Calculated properties

Formula & Case & Method & Remark & Result \\
\hline
aqueous cleavage of the Si-O bond of Si(OH)2-O in the ring Si(OH)2O(SiH2O)2 (a cluster model of strained SiO2) by acid hydrolysis with H3O⁺ & 3 additional explicit water molecules, 1 M etchant, associative mechanism & PBE0-D3(BJ)/SMD//B3LYP-D4 & this method missed its lab check; the change with temperature is unreliable; probably too high, as the hydronium must stay beside the bond & decadic logarithm of the Eyring–Polanyi rate per bond in s⁻¹ at 80 °C with etchant at 1 mol dm⁻³ -2.8; decadic logarithm of the Eyring–Polanyi rate per bond in s⁻¹ at 160 °C with etchant at 1 mol dm⁻³ -1.7 \\
aqueous cleavage of the Hf-O bond of Hf(OH)3-OTi(OH)3 (a cluster model of doped or mixed HfO2) by HF with H3O⁺ & with 3 extra waters treated explicitly, 1 mol L⁻¹ preassembled etchant, metal first coordinates the incoming group & PBE0-D3(BJ)/SMD//B3LYP-D4 & this method missed its lab check; the change with temperature is unreliable; rough, as its top isn't a saddle; the metal has fewer neighbors than in many solids, so may react far more easily than its film; the metal may hold too few waters; ωB97M-V's barriers on metals are below measured ones; forms with a further bridge, which can be much lower, were left out & common logarithm of the transition-state theory (TST) rate per bond per second with 1 molar pre-associated etchant at 80 °C 3.8 \\
the aqueous cleavage of the Ge-H bond of Ge(SiH3)2(OH)-H (a cluster model of SiGe) by HF & 3 further explicit waters, etchant at 1 mol/L, associative path & PBE0-D3(BJ)/SMD//B3LYP-D4 & this method missed its lab check; the change with temperature is unreliable; ωB97M-V's barriers for Ge and SiGe are far above those from measured etch rates & decadic logarithm of the Eyring–Polanyi rate per bond in s⁻¹ at 80 °C with etchant at 1 mol dm⁻³ -6.0 \\
aqueous reaction between the OH⁻ anion and Ge(OH)$_{3}$-F that breaks the Ge–F bond & 3 additional explicit water molecules, 1 M etchant, associative mechanism & LC-ωPBE-D3(BJ)/SMD//B3LYP-D4 & this method missed its lab check; the change with temperature is unreliable & decadic logarithm of the Eyring–Polanyi rate per bond in s⁻¹ at 80 °C with etchant at 1 mol dm⁻³ 8.8 \\
the aqueous cleavage of the Hf-O bond of Hf(OH)3-OHf(OH)3 (a cluster model of HfO2) by OH⁻ & 3 further explicit waters, etchant at 1 mol/L, hydrolysis & r2SCAN-D4/SMD//B3LYP-D4 & this method missed its lab check; the change with temperature is unreliable; the metal has fewer neighbors than in many solids, so may react far more easily than its film; the metal may hold too few waters; ωB97M-V's barriers on metals are below measured ones; forms with a further bridge, which can be much lower, were left out & decadic logarithm of the Eyring–Polanyi rate per bond in s⁻¹ at 80 °C with etchant at 1 mol dm⁻³ 5.6 \\
aqueous reaction of the OH⁻ ion with Si(OH)$_{3}$-OB(OH)$_{2}$ (a model cluster for borosilicate glass) that breaks the Si–O bond & 3 additional explicit water molecules, 1 M etchant, associative mechanism & ωB97M-V/C-PCM//B3LYP-D4 & this method missed its lab check; the change with temperature is unreliable & decadic logarithm of the Eyring–Polanyi rate per bond in s⁻¹ at 80 °C with etchant at 1 mol dm⁻³ 3.9 \\
aqueous oxidation of the Si-H bond of Si(NH2)3-H (a cluster model of hydrogen-rich nitride or polysilazane) by HO2⁻ & 1 M etchant, +3 explicit H2O, multi-step oxidation & PBE0-D3(BJ)/SMD//B3LYP-D4 & this method missed its lab check; the change with temperature is unreliable & decadic logarithm of the Eyring–Polanyi rate per bond in s⁻¹ at 80 °C with etchant at 1 mol dm⁻³ 4.0 \\
aqueous Si(OH)$_{3}$-SnH$_{3}$ + OH⁻ reaction (Si–Sn cleavage, SiGeSn cluster model) & 3 additional explicit water molecules, 1 M etchant, associative mechanism & ωB97M-V/C-PCM//B3LYP-D4 & this method missed its lab check; the change with temperature is unreliable & decadic logarithm of the Eyring–Polanyi rate per bond in s⁻¹ at 80 °C with etchant at 1 mol dm⁻³ 5.3 \\
the aqueous cleavage of the Si-N bond of Si(NH2)2(OH)-NHSiH3 (a cluster model of silicon nitride) by water (helped by H2SO4) & 3 further explicit waters, etchant at 1 mol/L, its parts already together, associative path & PBE0-D3(BJ)/SMD//B3LYP-D4 & this method missed its lab check; the change with temperature is unreliable; probably overstates the barrier, as another protonated group would leave first; ωB97M-V's Si-N barriers are far below those from measured etch rates & common logarithm of the transition-state theory (TST) rate per bond per second with 1 molar pre-associated etchant at 80 °C 6.6; common logarithm of the transition-state theory (TST) rate per bond per second with 1 molar pre-associated etchant at 160 °C 7.9 \\
the aqueous cleavage of the Si-O bond of Si(CH3)3-OSi(OH)3 (a cluster model of a silylated oxide or low-k film) by HF with H3O⁺ & 3 further explicit waters, etchant at 1 mol/L, its parts already together, direct path with no adduct & PBE0-D3(BJ)/SMD//B3LYP-D4 & this method missed its lab check; the change with temperature is unreliable & common logarithm of the transition-state theory (TST) rate per bond per second with 1 molar pre-associated etchant at 80 °C -3.5 \\
the aqueous cleavage of the Si-Ge bond of SiH(SiH3)2-GeH3 (a cluster model of SiGe) by HF & 3 further explicit waters, etchant at 1 mol/L, associative path & ωB97M-V/C-PCM//B3LYP-D4 & this method missed its lab check; the change with temperature is unreliable; ωB97M-V's barriers for Ge and SiGe are far above those from measured etch rates & decadic logarithm of the Eyring–Polanyi rate per bond in s⁻¹ at 80 °C with etchant at 1 mol dm⁻³ -6.8 \\
aqueous oxidation of the Si-H bond of Si(SiH3)2F-H (a cluster model of silicon) by H2O2 with HF & microsolvated by 3 additional waters, 1 M etchant with its components preassociated, oxidation in a single step & DLPNO-CCSD(T)/CBS//B3LYP-D4 plus ωB97M-V/SMD solvation & this method missed its lab check; the change with temperature is unreliable & common logarithm of the transition-state theory (TST) rate per bond per second with 1 molar pre-associated etchant at 80 °C -4.4 \\
aqueous cleavage of the Si-O bond of Si(CH=CH2)(OH)2-OSiH3 (a cluster model of a low-k film or a silane's monolayer) by F⁻ & 3 additional explicit water molecules, 1 M etchant, associative mechanism & LC-ωPBE-D3(BJ)/SMD//B3LYP-D4 & this method missed its lab check; the change with temperature is unreliable & decadic logarithm of the Eyring–Polanyi rate per bond in s⁻¹ at 80 °C with etchant at 1 mol dm⁻³ 0.7 \\
reaction WO$_{2}$(OH)-OWO$_{2}$OH + HO$_{2}$⁻ (aq, W-O cleavage, anion O-O bond kept, WO$_{3}$ cluster model) & 3 additional explicit waters, etchant concentration 1 mol/L, via initial coordination of the entering group to the metal & LC-ωPBE-D3(BJ)/SMD//B3LYP-D4 & this method missed its lab check; the change with temperature is unreliable; rough, as its top isn't a saddle; the metal has fewer neighbors than in many solids, so may react far more easily than its film; the metal may hold too few waters; ωB97M-V's barriers on metals are below measured ones; forms with a further bridge, which can be much lower, were left out & decadic logarithm of the Eyring–Polanyi rate per bond in s⁻¹ at 80 °C with etchant at 1 mol dm⁻³ 8.3 \\
splitting of the Si–N linkage of Si(OSiH$_{3}$)$_{2}$(NH$_{2}$)-NHSiH$_{3}$ (a molecular model of silicon oxynitride) by the F⁻ anion in aqueous media & 3 additional explicit water molecules, 1 M etchant, associative mechanism & PBE0-D3(BJ)/SMD//B3LYP-D4 & this method missed its lab check; the change with temperature is unreliable; ωB97M-V's Si-N barriers are far below those from measured etch rates & decadic logarithm of the Eyring–Polanyi rate per bond in s⁻¹ at 80 °C with etchant at 1 mol dm⁻³ -2.1 \\
Si–H bond-breaking reaction of Si(GeH$_{3}$)(OH)$_{2}$–H, a cluster model for SiGe, with OH⁻(aq) & 3 additional explicit water molecules, 1 M etchant, associative mechanism & PBE0-D3(BJ)/SMD//B3LYP-D4 & this method missed its lab check; the change with temperature is unreliable & decadic logarithm of the Eyring–Polanyi rate per bond in s⁻¹ at 80 °C with etchant at 1 mol dm⁻³ 4.9 \\
cleavage of the Zn–O bond of the Zn(OH)(H$_{2}$O)$_{2}$–OIn(OH)$_{2}$(H$_{2}$O) cluster by HCl in aqueous solution (model of In, Ga, Zn or Sn oxide, e.g. IGZO or ITO) & with 3 extra waters treated explicitly, 1 mol L⁻¹ preassembled etchant, metal first coordinates the incoming group & PBE0-D3(BJ)/SMD//B3LYP-D4 & this method missed its lab check; the change with temperature is unreliable; the metal has fewer neighbors than in many solids, so may react far more easily than its film; the metal may hold too few waters; ωB97M-V's barriers on metals are below measured ones; forms with a further bridge, which can be much lower, were left out & common logarithm of the transition-state theory (TST) rate per bond per second with 1 molar pre-associated etchant at 80 °C 8.2 \\
aqueous SiH$_{3}$-Br + H2O reaction (Si–Br cleavage assisted by HF) & 3 additional explicit water molecules, 1 M etchant, associative mechanism & LC-ωPBE-D3(BJ)/SMD//B3LYP-D4 & this method missed its lab check; the change with temperature is unreliable; rough, as its top isn't a saddle & decadic logarithm of the Eyring–Polanyi rate per bond in s⁻¹ at 80 °C with etchant at 1 mol dm⁻³ 7.2 \\
Ge–Ge bond-breaking reaction of N(CH$_{3}$)$_{4}$⁺/OH⁻ with Ge(GeH$_{3}$)(OH)$_{2}$-GeH$_{3}$, a cluster model for germanium, in water & 3 additional explicit water molecules, 1 M preassociated etchant, associative pathway & r2SCAN-D4/SMD//B3LYP-D4 & this method missed its lab check; the change with temperature is unreliable; ωB97M-V's barriers for Ge and SiGe are far above those from measured etch rates & common logarithm of the transition-state theory (TST) rate per bond per second with 1 molar pre-associated etchant at 80 °C 3.6 \\
Si-N cleavage reaction in silicon nitride wet etching by aqueous HF$_{2}$⁻ (model cluster Si(NHSiH$_{3}$)(NH$_{2}$)$_{2}$-NHSiH$_{3}$) & 3 additional explicit water molecules, 1 M etchant, associative mechanism & r2SCAN-D4/SMD//B3LYP-D4 & this method missed its lab check; the change with temperature is unreliable; probably overstates the barrier, as another protonated group would leave first; ωB97M-V's Si-N barriers are far below those from measured etch rates & decadic logarithm of the Eyring–Polanyi rate per bond in s⁻¹ at 80 °C with etchant at 1 mol dm⁻³ 4.6 \\
Si–H bond cleavage in the silicon cluster model SiH(SiH$_{3}$)$_{2}$-H by OH⁻ in aqueous solution & 1 further explicit water, etchant at 1 mol/L, associative path & DLPNO-CCSD(T)/CBS//B3LYP-D4 plus ωB97M-V/SMD solvation & this method missed its lab check; the change with temperature is unreliable; with so few waters the separated reactants lie too high, so the etchant seems too reactive & decadic logarithm of the Eyring–Polanyi rate per bond in s⁻¹ at 80 °C with etchant at 1 mol dm⁻³ 4.2 \\
acidic hydrolysis of the SiC or SiCO cluster model Si(CH$_{2}$SiH$_{3}$)(OH)$_{2}$-CH$_{2}$SiH$_{3}$ at its Si–C bond by H$_{3}$O⁺ in the aqueous phase & 1 M etchant, +3 explicit H2O, direct reaction, no adduct formed & LC-ωPBE-D3(BJ)/SMD//B3LYP-D4 & this method missed its lab check; the change with temperature is unreliable; a lower path may exist; probably too high, as the hydronium must stay beside the bond & decadic logarithm of the Eyring–Polanyi rate per bond in s⁻¹ at 80 °C with etchant at 1 mol dm⁻³ -12.6; decadic logarithm of the Eyring–Polanyi rate per bond in s⁻¹ at 160 °C with etchant at 1 mol dm⁻³ -9.8 \\
aqueous-phase F⁻ attack that cleaves the Si–N bond of the SiN_x model cluster Si(OH)$_{3}$-NH$_{2}$ & 4 additional explicit water molecules, 1 M etchant, associative mechanism & LC-ωPBE-D3(BJ)/SMD//B3LYP-D4 & this method missed its lab check; the change with temperature is unreliable; ωB97M-V's Si-N barriers are far below those from measured etch rates & decadic logarithm of the Eyring–Polanyi rate per bond in s⁻¹ at 80 °C with etchant at 1 mol dm⁻³ 4.2 \\
aqueous oxidation of the Ge-Ge bond of Ge(GeH3)(OH)2-GeH3 (a cluster model of germanium) by peracetic acid with HF & stepwise oxidation mechanism, with 3 additional explicit waters, etchant as a preformed complex at 1 M & ωB97M-V/C-PCM//B3LYP-D4 & this method missed its lab check; the change with temperature is unreliable; B3LYP-D4 and ωB97M-V disagree, so the saddle may be misplaced; probably too high, as this functional overestimates saddles with a long O-O bond; ωB97M-V's barriers for Ge and SiGe are far above those from measured etch rates & common logarithm of the transition-state theory (TST) rate per bond per second with 1 molar pre-associated etchant at 80 °C -2.6 \\